According to DFT-PBEsol, InRuLa₃ in P6₃/mmc, hexagonal has an elastic constant C33 of 96.06 GPa, an elastic constant C44 of 24.74 GPa, a Poisson's ratio (Hill average) of 0.258, a longitudinal speed of sound in a polycrystal of 3.334 km/s, a transverse speed of sound in a polycrystal of 1.904 km/s and an elastic Debye temperature of 206.1 K.